hybrid DFT (HSE06) run on monoclinic AuAsTe(010) (space group Cm, No. 8), 6.0 Å film finished: IP = 5.1 eV
hybrid DFT (HSE06) run on tetragonal Si7C(100) (space group I-42m, No. 121), 7.8 Å film finished: IP = 5.0 eV
DFT (LDA) run on orthorhombic ScBiO3(100) (space group Pnma, No. 62), 11.7 Å film finished: IP = 5.9 eV
DFT (PBEsol) run on MgZn2S2Te (space group Imm2), (100) surface, 10.0 Å film finished: IP = 5.2 eV
hybrid DFT (HSE06) run on tetragonal Ba2Sr2P2O(100) (space group I4/mmm, No. 139), 9.6 Å film finished: IP = 2.5 eV
DFT (PBEsol) run on tetragonal HfGeO4(100) (space group P-421m, No. 113), 9.2 Å film finished: IP = 7.6 eV
DFT (r2SCAN) run on β-SrCN2(10-10), 5.7 Å film finished: IP = 3.9 eV
r2SCAN+SOC run on Ag4TeO5 (space group I4/m), (001) surface, 5.9 Å film finished: IP = 5.1 eV
r2SCAN+rVV10 run on orthorhombic PbFe2HfO6(010) (space group Pmn21, No. 31), 11.1 Å film (remark: not the ground state) finished: IP = 5.4 eV
DFT (r2SCAN) run on orthorhombic HfSnGe2O8(100) (space group Imm2, No. 44), 9.8 Å film finished: IP = 7.4 eV
hybrid DFT (HSE06) run on V2CdBr6, sheet finished: IP = 6.5 eV
DFT (r2SCAN) run on rhombohedral Y2GeCl2 (space group R-3m, No. 166), isolated sheet, 2 layers finished: IP = 4.4 eV
DFT (PBEsol) run on trigonal CaBi2O6(11-20) (space group P-31m, No. 162), 8.3 Å film finished: IP = 7.1 eV
DFT (LDA) run on PbClI (space group P3m1), sheet, 4 layers (remark: doubtful) finished: IP = 6.2 eV
HSE06+D3 run on monoclinic ScBi2SbSe6 (space group Cm, No. 8), isolated sheet, 1 layer (remark: doubtful) finished: IP = 6.1 eV
DFT (PBEsol) run on vacancy-ordered double perovskite K2TiCl6(111) (space group Fm-3m, No. 225), 5.6 Å film finished: IP = 6.8 eV
DFT (PBEsol) run on Cd3Zn2S3Te2 (space group Cm), (010) surface, 6.3 Å film finished: IP = 5.6 eV
hybrid DFT (HSE06) run on trigonal TlNO2(10-10) (space group P3121, No. 152), 6.4 Å film finished: IP = 5.9 eV
hybrid DFT (HSE06) run on trigonal BaFeO6I(11-20) (space group P312, No. 149), 7.9 Å film (remark: not the ground state) finished: IP = 6.8 eV
DFT (PBEsol) run on orthorhombic ordered Mg0.75Zn0.25O(100) (space group Imm2, No. 44), 3.5 Å film finished: IP = 5.2 eV
DFT (r2SCAN) run on rhombohedral FrLuSe2(11-20) (space group R-3m, No. 166), 10.3 Å film finished: IP = 4.1 eV
TM run on LaInPo2 (space group Amm2), (110) surface, 9.7 Å film finished: IP = 3.6 eV
SCAN run on zinc-blende AlAs (space group F-43m), (110) surface, 12.1 Å film finished: IP = 5.6 eV; vs observed: AlAs (F-43m): ionisation energy 6 eV
DFT (PBEsol) run on GaAl2N3, slab model of the (010) surface, about 14 Å thick ({110} on the underlying cubic axes) finished: IP = 5.8 eV